compound; space group; case; theory; remark; result
ordered CoPdSb0.5As0.5; P4mm, No. 99; -; vdW-DF-cx; doubtful: it includes the strain energy of another functional's geometry; enthalpy of formation -0.20 eV atom⁻¹
ordered Sr2CaSn0.5Ge0.5Se4; C2/m, No. 12; +2.4% shear strain between [001] and [010]; PBEsol; -; "strain-induced change in total energy 2.556 meV/atom; tangential stress 1.245 GPa"
ordered Sn0.5Ge0.25Si0.25N; I-42m, No. 121; -; LDA; -; density of electronic states g(E) within roughly 0.2 eV on either side of the Fermi level 0.345 states/eV per atom
CuCl2 (copper chloride); -; ultrathin sheet, +2.4% uniaxial strain in its plane, at right angles to a shortest lattice vector; HSE03; doubtful: this k-mesh is coarse for a metal; EA 5.58 eV
V-Nb compound VNb7; P4/mmm, No. 123; -; GFN1-xTB (tight binding); -; bulk modulus 124 GPa
CsCl-type AlFe; -; +4.5% shear strain between [001] and [110]; EAM (force field); -; "strain-induced change in total energy 5.435 meV/atom; tangential stress 2.897 GPa"
Al8Cu2Ni2W3Ru; Fmmm, No. 69; -; PBEsol; -; θ_D from the mean sound velocity 380.9 K
Ca-Pd-Ga compound CaPdGa; P21/c, No. 14; +3% biaxial strain in the (100) plane; r2SCAN+D3(BJ)-ATM; -; mean atomic volume 21.0 Å³/atom
Nb-Al compound Nb3Al2; P4/mbm, No. 127; at 20 GPa; r2SCAN; -; mean atomic volume 15.5 Å³/atom
Ti2VS2Se4; P3m1, No. 156; on the lattice of TaTi2S2Se4; v2-sregTM; -; "density of electronic states g(E) within roughly 0.2 eV on either side of the Fermi level 0.206 states/eV per atom; spin polarization P close to the Fermi level 23.47 %; max. atomic spin moment m_s 1.069 μB"
C4H3N3; Pc; at 1.5 GPa; rVV10; -; calculated lowest direct bandgap 4.192 eV
ordered W0.25Mo0.75N; C2/m, No. 12; -; SevenNet-0 (machine-learned potential); -; bulk modulus 351 GPa
DyCuPb; P42/mmc; -; HISS; -; calculated band gap E_g 0.00 eV
AgF2H; R-3m, No. 166; -; r2SCAN; -; wavenumber of the lowest-lying optical phonon at the Brillouin zone centre (negative if imaginary) 114.9 1/cm
V5S8; C2/m; -; r2SCAN; -; mean atomic volume 17.5 Å³/atom
In2CuSbSe2; I-4m2, No. 119; on the lattice of CuIn2AsSe2; HSE06; -; calculated lowest direct bandgap 0.445 eV